Crystal & Space group & Method & Density of states within about 0.2 eV of the Fermi level [states/eV per atom] & Spin polarisation near the Fermi level [%] & Largest spin moment on one atom [μB] \\
\hline
AgCo$_{4}$Ru$_{5}$ & #123 & vdW-DF-C09 & 1.324 & -2.36 & 0.749 \\